At the PBE0-D3(BJ)//ωB97X-D3(BJ) level, the electron-attachment-induced fragmentation of vapor-phase TaOF into TaF⁻ and neutral O (remark: not checked against measurements) shows a thermochemical onset at 0 K of 7.12 eV.
According to PBE0-D3(BJ)//ωB97X-D3(BJ), the gas-phase dissociative electron attachment e⁻ + Ge(SH)2 → Ge(SH)⁻ + SH (remark: not checked against measurements) has a thermochemical onset at 0 K of 2.26 eV.